Calculated properties

wurtzite AlN, Ni interstitial defect, charge +1, 1 unpaired electron, no free-carrier scattering, 1e20 defects/cm³; PBEsol (partly with r2SCAN force constants) + T-matrix and Boltzmann transport (remark: the same calculation in r2SCAN missed its lab check on dopants that give free carriers; the defect's scattering is probably a little low; leaves out scattering by the defect's spin or reorientation; sensitive to a small gap between the defect's levels); mean phonon relaxation rate due to defect scattering at 2 THz 37 ns⁻¹; mean phonon relaxation rate due to defect scattering at 3 THz 28 ns⁻¹; mean phonon relaxation rate due to defect scattering at 4 THz 140 ns⁻¹; mean phonon relaxation rate due to defect scattering at 6 THz 110 ns⁻¹; mean phonon relaxation rate due to defect scattering at 8 THz 120 ns⁻¹; mean phonon relaxation rate due to defect scattering at 12 THz 85 ns⁻¹
alpha-Al2O3 (space group R-3c), O-site S, charge +4, S relaxed off the site, like an interstitial beside a vacancy, no free-carrier scattering, 1e20 defects/cm³; PBEsol (partly with r2SCAN force constants) + T-matrix and Boltzmann transport (remark: the same calculation in r2SCAN missed its lab check on dopants that give free carriers; the defect's scattering is probably a little low); mean phonon relaxation rate due to defect scattering at 2 THz 4.9 ns⁻¹; mean phonon relaxation rate due to defect scattering at 3 THz 37 ns⁻¹; mean phonon relaxation rate due to defect scattering at 4 THz 140 ns⁻¹; mean phonon relaxation rate due to defect scattering at 6 THz 320 ns⁻¹; mean phonon relaxation rate due to defect scattering at 8 THz 300 ns⁻¹; mean phonon relaxation rate due to defect scattering at 12 THz 290 ns⁻¹
zincite (ZnO), Zn-site Cu, charge +1, 2 unpaired electrons, no free-carrier scattering, 1e20 defects/cm³; r2SCAN + T-matrix and Boltzmann transport (remark: this method missed its lab check on dopants that give free carriers; the defect's scattering is probably a little low; leaves out scattering by the defect's spin or reorientation; the change in the bonds probably reaches beyond the atoms calculated; the longest shear waves are probably too slow; sensitive to a small gap between the defect's levels); mean phonon relaxation rate due to defect scattering at 0.5 THz 0.047 ns⁻¹; mean phonon relaxation rate due to defect scattering at 1 THz 0.60 ns⁻¹
bixbyite In2O3 (space group Ia-3), In-site Mo, C2-symmetric In site, charge +2, 1 unpaired electron, no free-carrier scattering, 1e20 defects/cm³; PBEsol (partly with r2SCAN force constants) + T-matrix and Boltzmann transport (remark: the same calculation in r2SCAN missed its lab check on dopants that give free carriers; the defect's scattering is probably a little low; leaves out scattering by the defect's spin or reorientation; the force constants are rough; sensitive to a small gap between the defect's levels); mean phonon relaxation rate due to defect scattering at 0.5 THz 0.038 ns⁻¹; mean phonon relaxation rate due to defect scattering at 1 THz 0.61 ns⁻¹; mean phonon relaxation rate due to defect scattering at 1.5 THz 3.1 ns⁻¹; mean phonon relaxation rate due to defect scattering at 2 THz 12 ns⁻¹; mean phonon relaxation rate due to defect scattering at 3 THz 75 ns⁻¹; mean phonon relaxation rate due to defect scattering at 4 THz 77 ns⁻¹